Calculated properties

compound; symmetry; case; method; remark; ⁴⁷Ti Fermi contact term a_iso [MHz]; axial component of the ⁴⁷Ti hyperfine tensor, (A∥ − a_iso)/2 [MHz]
rutile TiO2; P42/mnm; Fe on Ti's site, charge +2, spin 2, about Cs symmetry, nucleus: Ti with 6 O at 1.86 to 2.08 Å, 2.98 Å from the atom with the most spin; PBEsol on HSE06 geometries; hardly checked against measurements for such a metal; -2.48; -0.57